First-principles data

CF2 adsorbed on hydroxylated monoclinic ZrO2(-111), with 4.5 bridging OH per nm², coverage 0.75 per nm², intact / rev-vdW-DF2//r2SCAN+rVV10 (remark: not checked against measurements; at best metastable, as a reacted form is lower in r2SCAN+rVV10) / adsorption energy, negative when adsorption is favourable: -1.52 eV
amorphous SiO$_2$ surface model (OH coverage = 4.1 nm⁻²), band of the torsion of OH bonded to Si (mixed with the C-C stretch of CH3 bonded to C; the higher in wavenumber of 2 such; one mode per cell) at the reacting site after the step O-H* + Hf(NEtMe)4 → O-Hf(NEtMe)3* + HNEtMe, cell area 1.5 nm² / r2SCAN+rVV10 (remark: not checked against measurements; one small patch, and a learned potential made the glass; the product may have lower forms) / absolute IR intensity A per cell (E-field perpendicular to the surface): 0.1 km/mol
reaction MoCp(CO)2(NO)* → Mo(CO)2(NO)* + (Cp)* on Mo(110) precovered with 11.4 H per nm², surface cell area 1.75 nm² / harmonic transition-state theory on rev-vdW-DF2 (remark: this method missed its lab check on clean surfaces' barriers; DFT didn't follow the whole path; may be too fast, as any rise to the separated fragments isn't counted) / common logarithm of the reaction probability per surface collision from the gas phase at 300 °C, layer blocking not included: 0.0
bond scission of adsorbed RuO(OH) that gives RuO$_2$* and H* on ruthenium (0001) / r2SCAN+rVV10//rev-vdW-DF2 (remark: this method puts whole depositions too far uphill) / reaction energy at infinite separation of the adsorbed species: -0.06 eV
CsCl-type NiAl Σ3 (112)[1$\bar{1}$0] symmetric tilt boundary with Cu replacing Ni, solute coverage 4.98 atoms/nm² / r²SCAN / minimum Cu–Al separation: 2.45 Å / minimum Cu–Ni separation: 2.49 Å / expansion normal to the boundary relative to the clean boundary: 0.05 Å
Al3Ir (P63/mmc), Al vacancy, the 4f Al site / r²SCAN (remark: the lattice has imaginary phonons in one or more functionals; a host atom left its site as it relaxed) / defect relaxation volume (192-site supercell): -1.6 Å³ / shortest vacancy–Al distance: 2.06 Å
ZnInGaO4 (R3m), Rh on Ga's site / DD-RSH-CAM / emission bandwidth at 300 K for electron capture by a center of charge +1: 0.64 eV
W-substituted orthorhombic Pca2_1 Hf$_{0.5}$Zr$_{0.5}$O$_2$ (W on 12.5% of cation sites) compensated by vacancies on 6.25% of cation sites, cell and ions relaxed to zero stress, single Zr$_{14}$Hf$_{12}$W$_4$O$_{64}$ SQS cell, single-domain state, 1 along the long axis, 3 along P measured from the fluorite phase / LDA (remark: not checked against measurements) / stiffness matrix element C11: 183 GPa / stiffness matrix element C22: 307 GPa / stiffness matrix element C33: 274 GPa / stiffness matrix element C23: 105 GPa / stiffness matrix element C13: 36 GPa / stiffness matrix element C12: 100 GPa
gas-phase dissociative ionization e⁻ + ZnMe(NEtMe) → ZnMe⁺ + NEtMe + 2 e⁻ / PBE0-D3(BJ)//ωB97X-D3(BJ) (remark: not checked against measurements) / 0 K thermochemical limit for the reaction: 10.15 eV
antiparallel BL PtS$_2$ in the AbC AcB → AbC BaC sliding transition, under 8 GPa of vertical compressive stress, atomic planes lettered upward, capitals mark anions / r2SCAN+rVV10 (remark: this method missed its lab check) / shear domain wall thickness in the FK model: 1.76 nm
one Nb atom on free-standing monolayer 1H-WS2 with two S vacancies, one in each face and as close as they can be / r2SCAN+rVV10 (remark: this method missed its lab check) / −ΔE$_{ads}$ at the most stable site, relative to the free atom: 4.90 eV / transition-state energy for penetration relative to the free atom: -0.74 eV / energy at the most stable site relative to bulk Nb: 1.87 eV / energy relative to bulk Nb at the transition state for passing through: 6.02 eV / ΔE at the most stable site, relative to an adatom on the defect-free sheet: -2.83 eV / energy of the penetration transition state referenced to the adatom on the pristine sheet: 1.33 eV
Nb$_7$Ru$_6$B$_8$ (P6/m), DFT-r2SCAN optimised crystal structure / PBEsol + Boltzmann transport with a constant mean free path (remark: the same calculation in r2SCAN missed its lab check; a component's sign depends on the scattering that is assumed; so anisotropic that a polycrystal's value can lie far from the mean) / initial slope dρ_H/dB of the ordinary Hall resistivity for B ∥ a at 295 K (negative if electron-like): 1.47 ×10⁻¹⁰ m³/C / low-field ordinary R$_H$ (295 K, H ∥ c): -12.6 ×10⁻¹⁰ m³/C / directional mean of the ordinary Hall coefficient for ω$_{cτ}$ ≪ 1 at 295 K (R$_H$ < 0 for electrons): -3.22 ×10⁻¹⁰ m³/C
vacancy-compensated Sr-doped Pca2₁ Hf$_{0.75}$Zr$_{0.25}$O$_2$, Sr on 6.25% of cation sites and vacancies on 3.12% of O sites, cell and ions relaxed to zero stress, single Hf$_{23}$Zr$_7$Sr$_2$O$_{62}$ SQS cell, single-domain state, 1 along the long axis, 3 along P measured from the fluorite phase / LDA (remark: not checked against measurements) / stiffness matrix element C44: 88 GPa / stiffness matrix element C55: 83 GPa / stiffness matrix element C66: 112 GPa
gas-phase dissociative ionization e⁻ + Zr(tBu)Cl3 → ZrCl3⁺ + tBu + 2 e⁻ / ωB97M-V//ωB97X-D3(BJ) (remark: not checked against measurements) / 0 K thermochemical limit for the reaction: 10.50 eV
AlN(10$\bar{1}$0) surface passivated with one fluorine atom on every top-layer aluminum and one hydrogen atom on every top-layer nitrogen, etch step *NH + HBr(g) → Br (on 1 Al) + *NH-H (HBr splitting its H-Br bond), 0.93 nm² surface cell / r2SCAN+rVV10 / HOMO level of the slab before the etch step (E$_{vac}$ = 0): -8.55 eV / lowest unoccupied level of the slab relative to the vacuum level before reaction: -3.28 eV / μ$_⊥$(TS) − μ$_⊥$(initial surface) per cell, positive toward the vacuum: -0.10 e Å
Al$_7$BN$_8$ (Cm), Hf$_\text{Al}$ defect, chemically ordered alloy, 4b site, 4 N neighbors, mean bond length 1.90 Å / HSE (remark: a lower state may be missing; this method missed its lab check on levels) / ZPL (h⁺ capture at q = 0): 3.74 eV / lattice relaxation energy for hole capture by the 0 charge state: 1.06 eV / mean phonon energy E$_{ph}$ for capture of a hole by the 0 charge state: 82 meV / lower limit of the Huang-Rhys parameter for hole capture at q = 0: 12.8 / classical barrier ΔE$_b$ for non-radiative hole capture in the 0 charge state: 1.70 eV / PL peak position for radiative hole capture by the 0 charge state: 2.68 eV
Al$_2$O$_3$ (amorphous, 7.2 surface F per nm²), surface Al atom (bonded to 2 F and O, and to 2 F of the adsorbate; level with the adsorbate-free surface's top heavy atom) beside reacted MoF6 (turned into F6MoO (with O from the slab, on Al)), areal coverage of 0.90 per square nanometer / r2SCAN ΔSCF on r2SCAN+rVV10 geometries (remark: its lab check passed, but had no case like this; one small patch, and a learned potential made the glass; the surface is metastable, as it has a lower form; other products may be lower) / Al 2p3/2 binding energy shift relative to the substrate peak: 0.61 eV / initial-state contribution to the Al 2p3/2 core-level shift relative to the substrate peak: -0.09 eV / core-hole screening contribution to the Al 2p3/2 BE shift relative to the substrate signal: 0.70 eV
NiCp2 adsorbed on bare Cu(111), not dissociated, surface concentration 1.14E14 cm-2 / r2SCAN+rVV10 / d$_{min}$(C_ads-Cu_surf): 2.60 Å / largest change in d(Ni–C) from the free to the adsorbed molecule: -0.019 Å
($\bar{1}$11) face of bare monoclinic HfO$_2$, ordered monolayer of the sulfonic acid C4H10O3S (R-SO3H → RSO3* + H*, R = butyl, H* on a surface anion), 4.58 × 10¹⁴ molecules/cm², 2 per cell / optB88-vdW on rev-vdW-DF2 geometries (remark: not checked against measurements) / reaction energy per molecule relative to the uncoated surface and gas-phase molecules (negative = favorable): -2.84 eV
a-Si$_3$N$_4$ with 4.3 NH$_2$/nm² and 4.3 NH/nm², reaction N-H* + Ru(tmm)(CO)3 → N-Ru(CO)3(tmm·H)* (Ru(tmm)(CO)3 = tricarbonyl(trimethylenemethane)ruthenium) at a full inhibitor layer of acetylacetone (enol) (bound by Hacac + NH2* → C5H7O2* + NH3; 3.4 per nm²), less one molecule per cell,, at a gas pressure of 10 Pa, in a 1.16 nm² simulation cell / transition-state theory on HSE06-D3(BJ)//r2SCAN+rVV10 (remark: not checked against measurements; its edge-sharing tetrahedra may be unusually reactive; one patch of a glass that a learned potential made; other bonds change too; the product can fall back, so it assumes a further step that takes 1 s; the slab has a lower form; with estimated vibrations) / log10(net TOF / s⁻¹) at 150 °C, without competing reactions: -29.5 / log10(net TOF / s⁻¹) at 250 °C, without competing reactions: -24.1 / log10(net TOF / s⁻¹) at 350 °C, without competing reactions: -21.7
vacant O site near the interface of (001)-oriented monoclinic HfO$_2$ on amorphous SiO$_2$, 0.7 Å into the monoclinic HfO2 from interface 1, at a site bonded to 2 Hf, Fermi level at the VBM of monoclinic HfO2, against O2 molecules / HSE (remark: one site in one model; not checked against measurements) / ΔH$_f$ (q = +2): -2.25 eV / ΔH$_f$ (q = +1): 1.67 eV / ΔH$_f$ (q = 0): 6.18 eV
reaction of OH⁻(aq) with the low-k SiOCH model cluster SiF$_3$-CH$_3$ that cleaves the Si–C bond, 3 additional explicit water molecules, 1 M etchant, associative mechanism / ωB97M-V/SMD//B3LYP-D4 (remark: this method missed its lab check; the change with temperature is unreliable) / Δ‡G at 80 °C (greatest increase from the reactants or any preceding local minimum): 141.4 kJ/mol / log10 of the per-bond transition state theory rate in s⁻¹ at 80 °C in 1 M etchant: -8.1
an isolated pair of neutral Mg and Tl atoms, lowest electronic state found / scalar-relativistic r2SCAN / energy separation of the two lowest-lying electronic configurations found at an internuclear distance of 1.4 Å: 0.79 eV / energy separation of the two lowest-lying electronic configurations found at an internuclear distance of 1.5 Å: 0.62 eV / energy separation of the two lowest-lying electronic configurations found at an internuclear distance of 1.6 Å: 0.46 eV / energy separation of the two lowest-lying electronic configurations found at an internuclear distance of 1.8 Å: 0.11 eV / energy separation of the two lowest-lying electronic configurations found at an internuclear distance of 2 Å: 0.24 eV / energy separation of the two lowest-lying electronic configurations found at an internuclear distance of 2.2 Å: 0.59 eV
NbN (P-6m2), Co migration by the interstitial mechanism / r²SCAN (remark: not checked against measurements) / barrier to long-range 3D migration: 3.68 eV / formation energy of the highest transition state for Co migration, referenced to bulk Co: 9.71 eV